Simulation summary

formula & space group & theory & result \\
\hline
In4P3Sb & R3m & DFT-PBEsol & elastic modulus C44 23.50 GPa; Voigt-Reuss-Hill Poisson ratio ν_VRH 0.303; estimated Vickers hardness (empirical correlation) 3.979 GPa; polycrystalline longitudinal sound velocity 4.286 km/s; transverse acoustic velocity v_T in polycrystalline form 2.277 km/s; Debye temperature from elastic constants 250.9 K \\
Zn3In2Se6 & R3 & PET-OMat-S+D3(BJ) (machine-learned potential) & elastic modulus C44 17.21 GPa; Voigt-Reuss-Hill Poisson ratio ν_VRH 0.283; polycrystalline longitudinal sound velocity 3.636 km/s; transverse acoustic velocity v_T in polycrystalline form 2.002 km/s; Debye temperature from elastic constants 226.3 K \\
ZrPtPdIn & F-43m & DFT-PBEsol & elastic modulus C44 65.61 GPa; Voigt-Reuss-Hill Poisson ratio ν_VRH 0.411 \\
HfZrN2 & P-6m2 & PET-OMat-S (machine-learned potential) & elastic modulus C44 113.7 GPa; Voigt-Reuss-Hill Poisson ratio ν_VRH 0.253 \\
Ta2WCu & P4/mmm & PET-OMat-S (machine-learned potential) & elastic modulus C44 80.37 GPa; Voigt-Reuss-Hill Poisson ratio ν_VRH 0.328; polycrystalline longitudinal sound velocity 4.415 km/s; transverse acoustic velocity v_T in polycrystalline form 2.235 km/s; Debye temperature from elastic constants 294.8 K \\
Hf2Nb2Zn & I4/mmm & PET-OMAD-S (machine-learned potential) & elastic modulus C44 38.13 GPa; Voigt-Reuss-Hill Poisson ratio ν_VRH 0.366; polycrystalline longitudinal sound velocity 3.815 km/s; transverse acoustic velocity v_T in polycrystalline form 1.756 km/s; Debye temperature from elastic constants 223.4 K \\
FrAgSnF6 & P312 & DFT-PBEsol & elastic modulus C44 8.84 GPa; Voigt-Reuss-Hill Poisson ratio ν_VRH 0.374; polycrystalline longitudinal sound velocity 2.489 km/s; transverse acoustic velocity v_T in polycrystalline form 1.115 km/s; Debye temperature from elastic constants 133.3 K \\
Pd3PtP2Te6 & P-3m1 & MACE-MPA-0 (machine-learned potential) & elastic modulus C44 16.65 GPa; highest zone-center phonon frequency of the computed cell 229.3 cm^-1; ΔE_mix vs. P-3m1 Pd2PTe3 and P-3m1 Pt2PTe3 4.687 meV/atom; Voigt-Reuss-Hill Poisson ratio ν_VRH 0.315; polycrystalline longitudinal sound velocity 2.940 km/s; transverse acoustic velocity v_T in polycrystalline form 1.527 km/s \\